AlBN₄Sc₂ in Pm, #6 was studied in DFT (LDA), where its calculated band gap equals 1.94 eV.

Within AM05, cobaltous oxide in P4₂/mmc, #131 is found to have a calculated band gap of 0.00 eV.

Within sX-LDA, S₃SeTiW in P3m1, #156 (lattice parameters set to NbWS₃Se values) is found to have a calculated band gap of 0.00 eV.

WC-type molybdenum monocarbide (+5.4% shear deformation between [0001] and [112̄0]) was studied in DFT-HSE06, where its calculated band gap equals 0.00 eV. Experiment gives unstrained MoC (phase not stated) a band gap of 0 eV (a metal, no gap).

CrTa₂Zn in P4/mmm, #123 was studied in DFT-HSE06, where its calculated band gap equals 0.00 eV.

Within DFT-r2SCAN, ordered SrTe₀.₇₅S₀.₂₅ in Pm3̄m, #221 is found to have a calculated band gap of 2.27 eV.

Within DFT-HSE06, AgSn₂Te₃ in Immm, #71 is found to have a calculated band gap of 0.00 eV.

MoSeTe in Pm, #6 was studied in MS1, where its calculated band gap equals 0.00 eV.

Within DFT-HSE06, Ge₃Sb₂Se₂Te₄ in R3m, #160 is found to have a calculated band gap of 0.23 eV.

ordered MgS₀.₅Se₀.₂₅Te₀.₂₅ in P3m1, #156 (ε_biax = +2% in the (0001) plane) was studied in GLLB-SC, where its calculated band gap equals 3.46 eV.

Within DFT-HSE06, B₆NbSc₂ in P6/mmm, #191 (+3.6% shear deformation between [112̄0] and [11̄00]) is found to have a calculated band gap of 0.00 eV.

Zr3MoRu2Si3 in Amm2 (-1% uniaxial strain along [001]) was studied in DFT-r2SCAN, where its calculated band gap equals 0.00 eV.

Within HSE12s, Ag2PbSiO4 in I-4 is found to have a calculated band gap of 2.73 eV.

disodium acetylide in I4₁/acd, #142 was studied in GW (G0W0 from HSE06), where its calculated band gap equals 6.24 eV.

Within PBEsol+D3, ordered Mg₁.₅Zn₀.₅Au in Cmmm, #65 is found to have a calculated band gap of 0.00 eV.

C₂I₄O₂Pt₂ in C2/c, #15 was studied in HSE06+D3(BJ), where its calculated band gap equals 2.56 eV.

Within HSE12, Ba₃Cu₆Ge₂Si in C2/m, #12 (ε_biax = +2.25% in the (001) plane) is found to have a calculated band gap of 0.00 eV.

Al₃O₇V in R3m, #160 was studied in DFT-HSE06, where its calculated band gap equals 5.01 eV.

Within DFT-PBEsol, Ba₂CoO₂S₂Zn in P3m1, #156 (ε_biax = +1.2% in the (0001) plane) is found to have a calculated band gap of 0.26 eV.

Within DFT-PBEsol, InMn₇N₂ in P4/mmm, #123 (remark: doubtful) is found to have a calculated band gap of 0.00 eV.

LiLuS2 in R-3m (-1.5% biaxial strain in the (0001) plane) was studied in DFT-HSE06, where its calculated band gap equals 2.88 eV.

Within DFT-PBEsol, BiCuInNi₃ in P3m1, #156 is found to have a calculated band gap of 0.00 eV.

C₂HgN₂Se₂ in P2₁/c, #14 was studied in vdW-DF3-opt2, where its calculated band gap equals 1.96 eV.

Within DFT-r2SCAN, CoMoNbTi in Imm2, #44 is found to have a calculated band gap of 0.00 eV.

Within DFT-PBEsol, Ta2MnCuPt12 in I4/mmm is found to have a calculated band gap of 0.00 eV.

ordered Mg₀.₂Cd₀.₄Hg₀.₄Te in I4̄m2, #119 (-1% [001] uniaxial strain) was studied in DFT-HSE06, where its calculated band gap equals 1.03 eV.

Within DFT-HSE06, ordered Ta₀.₅Nb₀.₅CoAg₂ in P4̄m2, #115 is found to have a calculated band gap of 0.00 eV.

Within GW (G0W0 from r2SCAN), Mg3CdZnSeTe4 in Cm is found to have a calculated band gap of 2.63 eV.

ordered Mg₀.₂₅Hg₀.₇₅Se₀.₇₅Te₀.₂₅ in P3m1, #156 (ε_biax = +3% in the (112̄0) plane) was studied in WC, where its calculated band gap equals 0.00 eV.

Al₂CoPd₆ in Fmmm, #69 was studied in DFT-PBEsol (remark: not the ground state), where its calculated band gap equals 0.00 eV.

ordered Sn₁.₅Ge₀.₅N in P6₃/mmc, #194 was studied in DFT-HSE06, where its calculated band gap equals 0.00 eV.

Within WC, CoIn₈La₂ in P4/mmm, #123 is found to have a calculated band gap of 0.00 eV.